Q: What does r²SCAN+rVV10 give for K2IrBr6 (Fm-3m)?
A: The interband part of Im ε(ω) at a photon energy of 3 eV is 1.6 and the interband part of Im ε(ω) at a photon energy of 5 eV is 2.6.

Task: estimate the DFT (r2SCAN) result for La2MgAu4Ge3 (P-4m2).
Answer: interband part of Im ε(ω) at a photon energy of 3 eV 13 and interband part of Im ε(ω) at a photon energy of 5 eV 7.4

Q: What does DFT (r2SCAN) give for LiIrPt2 (Cmmm)?
A: The interband part of Im ε(ω) at a photon energy of 0.5 eV is 104, the interband part of Im ε(ω) at a photon energy of 0.75 eV is 70, the interband part of Im ε(ω) at a photon energy of 1 eV is 54, the interband part of Im ε(ω) at a photon energy of 1.25 eV is 46, the interband part of Im ε(ω) at a photon energy of 1.5 eV is 34 and the interband part of Im ε(ω) at a photon energy of 2 eV is 21.

Q: What does DFT (r2SCAN) give for La3PdGa10 (Pmmm)?
A: The interband part of Im ε(ω) at a photon energy of 3 eV is 17 and the interband part of Im ε(ω) at a photon energy of 5 eV is 8.2.

Q: What does DFT (r2SCAN) give for Sc2Pt7Al12 (P-6)?
A: The interband part of Im ε(ω) at a photon energy of 3 eV is 11 and the interband part of Im ε(ω) at a photon energy of 5 eV is 9.8.

Q: What does DFT (r2SCAN) give for CaHf4S8 (R-3m)?
A: The interband part of Im ε(ω) at a photon energy of 0.5 eV is 8.6, the interband part of Im ε(ω) at a photon energy of 0.75 eV is 1.4, the interband part of Im ε(ω) at a photon energy of 1 eV is 0.41, the interband part of Im ε(ω) at a photon energy of 1.25 eV is 0.11, the interband part of Im ε(ω) at a photon energy of 1.5 eV is 0.05 and the interband part of Im ε(ω) at a photon energy of 2 eV is 0.05.

Q: What does DFT (r2SCAN) give for SrIr4SnP2 (P4/mmm)?
A: The interband part of Im ε(ω) at a photon energy of 3 eV is 17 and the interband part of Im ε(ω) at a photon energy of 5 eV is 7.5.

Task: estimate the DFT (r2SCAN) result for BaBiO3 (Imma).
Answer: interband part of Im ε(ω) at a photon energy of 3 eV 2.1 and interband part of Im ε(ω) at a photon energy of 5 eV 3.0

Task: estimate the DFT (r2SCAN) result for YIrBi (P-62m).
Answer: interband part of Im ε(ω) at a photon energy of 3 eV 19 and interband part of Im ε(ω) at a photon energy of 5 eV 12

Q: What does DFT (r2SCAN) give for Ca2Pt2ZnSn3 (Cm)?
A: The interband part of Im ε(ω) at a photon energy of 3 eV is 12 and the interband part of Im ε(ω) at a photon energy of 5 eV is 7.0.

Task: estimate the DFT (r2SCAN) result for BaPd2Si (P63/mmc).
Answer: interband part of Im ε(ω) at a photon energy of 3 eV 5.3 and interband part of Im ε(ω) at a photon energy of 5 eV 5.7

Task: estimate the DFT (r2SCAN) result for PtCuAg2 (Pmm2).
Answer: interband part of Im ε(ω) at a photon energy of 3 eV 9.6 and interband part of Im ε(ω) at a photon energy of 5 eV 4.8

Q: What does DFT (r2SCAN) give for VW3Cr2 (P4/mmm)?
A: The interband part of Im ε(ω) at a photon energy of 3 eV is 24 and the interband part of Im ε(ω) at a photon energy of 5 eV is 23.

Task: estimate the r²SCAN+rVV10 result for Sr2Pd3Bi3 (Immm).
Answer: interband part of Im ε(ω) at a photon energy of 0.5 eV 29, interband part of Im ε(ω) at a photon energy of 0.75 eV 23, interband part of Im ε(ω) at a photon energy of 1 eV 25, interband part of Im ε(ω) at a photon energy of 1.25 eV 16, interband part of Im ε(ω) at a photon energy of 1.5 eV 15 and interband part of Im ε(ω) at a photon energy of 2 eV 12

Task: estimate the DFT (r2SCAN) result for Zr2Cu (I4/mcm).
Answer: interband part of Im ε(ω) at a photon energy of 3 eV 12 and interband part of Im ε(ω) at a photon energy of 5 eV 7.0

Q: What does DFT (r2SCAN) give for La3GaSi (P21/m)?
A: The interband part of Im ε(ω) at a photon energy of 3 eV is 12 and the interband part of Im ε(ω) at a photon energy of 5 eV is 8.5.

Task: estimate the DFT (r2SCAN) result for Nb12In3Si (Pmmm).
Answer: interband part of Im ε(ω) at a photon energy of 3 eV 21 and interband part of Im ε(ω) at a photon energy of 5 eV 10

Q: What does DFT (r2SCAN) give for CaAg2Al5 (Immm)?
A: The interband part of Im ε(ω) at a photon energy of 3 eV is 18 and the interband part of Im ε(ω) at a photon energy of 5 eV is 3.3.

Task: estimate the r²SCAN+rVV10 result for BaIrSb (P213).
Answer: interband part of Im ε(ω) at a photon energy of 3 eV 8.4 and interband part of Im ε(ω) at a photon energy of 5 eV 6.4

Q: What does DFT (r2SCAN) give for SrAg6Zn2 (P4/mmm)?
A: The interband part of Im ε(ω) at a photon energy of 3 eV is 2.3 and the interband part of Im ε(ω) at a photon energy of 5 eV is 4.3.

Task: estimate the DFT (r2SCAN) result for BaLaPd10 (Pmmm).
Answer: interband part of Im ε(ω) at a photon energy of 3 eV 12 and interband part of Im ε(ω) at a photon energy of 5 eV 6.3

Task: estimate the DFT (r2SCAN) result for BaPdPtZn (R3m).
Answer: interband part of Im ε(ω) at a photon energy of 3 eV 8.9 and interband part of Im ε(ω) at a photon energy of 5 eV 4.6

Q: What does r²SCAN+U give for BiU3O4 (P4/mmm)?
A: The interband part of Im ε(ω) at a photon energy of 0.5 eV is 20, the interband part of Im ε(ω) at a photon energy of 0.75 eV is 15, the interband part of Im ε(ω) at a photon energy of 1 eV is 7.9, the interband part of Im ε(ω) at a photon energy of 1.25 eV is 9.0, the interband part of Im ε(ω) at a photon energy of 1.5 eV is 5.2 and the interband part of Im ε(ω) at a photon energy of 2 eV is 4.8.

Q: What does DFT (r2SCAN) give for SrAuAl3 (I4mm)?
A: The interband part of Im ε(ω) at a photon energy of 3 eV is 13 and the interband part of Im ε(ω) at a photon energy of 5 eV is 4.2.